{"formula": "adlayer of MoCp on Mo(110)", "case": "1.75 nm² surface supercell", "xc": "rev-vdW-DF2", "work function (3.4 per nm²) [eV]": 3.53, "mean Bader charge per adsorbate (3.4 per nm²) [e]": -0.50, "work function (4.0 per nm²) [eV]": 3.58, "mean Bader charge per adsorbate (4.0 per nm²) [e]": -0.44}
{"formula": "Ru", "sg": "P6₃/mmc, hexagonal", "case": "freestanding (0001) thin film (t = 1.71 nm), thickness of 8 atomic planes", "xc": "PBEsol on rescaled r²SCAN geometries", "remark": "this method missed its lab check on elements' work functions", "work function [eV]": 5.12}
{"formula": "Cu", "sg": "Fm3̄m, cubic", "case": "freestanding (100) thin film (t = 1.43 nm), thickness of 8 atomic planes", "xc": "DFT (r2SCAN)", "remark": "this method missed its lab check on elements' work functions", "work function [eV]": 4.53}
{"formula": "initially bare RuAl(110), after adsorbing 8.0 I per nm²", "case": "1.00 nm² cell", "xc": "r²SCAN+rVV10", "remark": "r2SCAN+rVV10's magnetism here may be an artefact; this method missed its lab check on level shifts", "work function [eV]": 4.15, "change in work function from the unmodified surface [eV]": -0.68}
{"formula": "one Hf atom on free-standing graphene with a six-atom hole (one ring)", "case": "where it lands, in a periodic sheet of 66 atoms", "xc": "r²SCAN+rVV10", "work function (on the atom's side) [eV]": 4.83}
{"formula": "isolated Mn atom on unsupported graphene with a carbon divacancy", "case": "landing site, 70 atoms in the sheet supercell", "xc": "r²SCAN+rVV10", "work function (on the atom's side) [eV]": 4.33}
{"formula": "an adlayer of CH3O on Si-terminated Mo5Si3(110)", "case": "1.01 nm² cell", "xc": "rev-vdW-DF2", "remark": "the surface itself rearranges; at best metastable in rev-vdW-DF2; may be far too high, as forms that rebuild the surface were set aside", "work function (13.9 per nm²) [eV]": 2.54, "mean Bader charge per adsorbate (13.9 per nm²) [e]": -0.76}
{"formula": "Pt(111) surface carrying 15.0 adsorbed oxygen atoms per nm², with no termination before adsorption", "case": "surface unit cell of 0.80 nm²", "xc": "rev-vdW-DF2//r²SCAN+rVV10", "remark": "a rebuilt layer, which a real surface needn't reach; r2SCAN+rVV10 missed its lab check on level shifts; r2SCAN+rVV10's magnetism here may be an artefact", "work function [eV]": 6.28, "change in work function from the unmodified surface [eV]": 0.36}
{"formula": "one Fe atom on free-standing graphene with a six-atom hole (one ring) whose 6 rim atoms each carry one H", "case": "where it lands, in a periodic sheet of 72 atoms", "xc": "r²SCAN+rVV10", "work function (on the atom's side) [eV]": 4.12}
{"formula": "TiN(111), with a full layer of O in the places of the next N, after adsorbing 3.2 F per nm²", "case": "surface unit cell of 0.93 nm²", "xc": "r²SCAN+rVV10", "remark": "a rebuilt layer, which a real surface needn't reach", "work function [eV]": 5.88, "change in work function from the unmodified surface [eV]": 0.25}
{"formula": "Al", "sg": "Fm3̄m, cubic", "case": "freestanding (111) thin film (t = 1.15 nm), 5 atomic planes, ordered array of 7.3 F adatoms per nm² on the upper surface", "xc": "DFT (r2SCAN)", "remark": "this method missed its lab check on elements' work functions", "work function (mean of the top and bottom faces) [eV]": 4.29}
{"formula": "Ir", "sg": "Fm-3m", "case": "free-standing 3.11 nm thick (111) film, 14 atomic layers", "xc": "PBEsol on rescaled r²SCAN geometries", "remark": "this method missed its lab check on elements' work functions", "work function [eV]": 5.62}
{"formula": "pseudomorphic Re film on Al(110)", "case": "2 ML thick", "xc": "r²SCAN+rVV10", "work function [eV]": 4.99, "shortest distance from the first layer to substrate Al [Å]": 2.72, "magnitude of the top layer's Hirshfeld spin moment per atom [μB]": 0.00, "top layer's d-band centre relative to the Fermi level [eV]": -0.60}
{"formula": "Os", "sg": "P6₃/mmc, hexagonal", "case": "unsupported nanowire of diameter 0.81 nm with its axis along [21̄1̄0], made, 10-atom repeat unit", "xc": "PBEsol on rescaled r²SCAN geometries", "remark": "this method missed its lab check on elements' work functions", "work function [eV]": 5.10}
{"formula": "adlayer of cod on Al-terminated θ-CuAl2(001)", "case": "1.83 nm² cell, cod: 1,5-cyclooctadiene", "xc": "rev-vdW-DF2", "remark": "the surface itself rearranges; at best metastable in rev-vdW-DF2; a forced packing, past saturation", "work function (4.4 per nm²) [eV]": 4.10, "mean Bader charge per adsorbate (4.4 per nm²) [e]": -1.32}
{"formula": "TiSi₂", "sg": "Fddd, orthorhombic", "case": "freestanding (010) thin film (t = 0.62 nm), a the smallest lattice constant and c the largest, thickness 9 atomic layers, Si outermost on each face with the cut 0.72 Å above the next Ti layer, ordered one-sided adsorption of 4.9 Cl atoms per square nanometer on top", "xc": "DFT (r2SCAN)", "remark": "this method missed its lab check on elements' work functions", "work function (mean of the top and bottom faces) [eV]": 4.88}